Calculated properties

At the HSE06 level, arsenic on the gallium site near the HfO2/GaAs(110) interface (1.1 Å into the GaAs from interface 2, the lower (110) face of GaAs against HfO2, at a site bonded to 3 As + 1 O) (remark: one site in one model; one charge is only metastable; this method missed its lab check; includes rebonding) shows a vertical level above valence band of GaAs (charge +1 to 0) of 0.37 eV, a relaxation energy after the vertical transition (charge +1 to 0) of 0.48 eV and a mass-weighted displacement ΔQ between the charge states (+1/0) of 13.3 amu^½ Å.